hexagonal PbV<sub>3</sub> (space group P6<sub>3</sub>/mmc), (0001) biaxial strain, ε = -1%; r²SCAN; strain normal to the (0001) plane 0.740 %
LiCaGaAs2 (space group P3m1), -3.6% biaxial strain in the (0001) plane; r²SCAN; energy relative to the unstrained cell 22.85 meV/atom; mean in-plane stress, positive in tension -5.083 GPa
monoclinic SnTi<sub>2</sub>Pb<sub>3</sub>O<sub>9</sub> (space group Cm); r²SCAN; calculated band gap 2.71 eV
monoclinic cesium tetrachloromercurate (Cs<sub>2</sub>HgCl<sub>4</sub>) (space group P2<sub>1</sub>), (010) in-plane biaxial strain of +1.6%, no out-of-plane cell relaxation; PBEsol+D3(BJ) (remark: doubtful: it relaxed to a cell whose proportions differ from the given one's by over 8%); electron effective mass 0.54 m_e
orthorhombic ordered CdS<sub>0.5</sub>Se<sub>0.5</sub> (space group Amm2); rev-vdW-DF2; formation energy -0.43 eV/atom
tetragonal ordered PbS<sub>0.5</sub>Se<sub>0.5</sub> (space group P4/mmm), at a pressure of 3 GPa; PBEsol; volume 25.8 Å³/atom
Al2PAs (space group R3m); GFN1-xTB (tight binding); elastic constant C44 29.43 GPa; Poisson's ratio (Hill average) 0.290; Vickers hardness (empirical estimate) 5.072 GPa; longitudinal speed of sound in a polycrystal 6.057 km/s; transverse speed of sound in a polycrystal 3.295 km/s; elastic Debye temperature 393.9 K
monoclinic RhNiCl<sub>6</sub> (space group C2); PBE+D3(BJ); volume 21.2 Å³/atom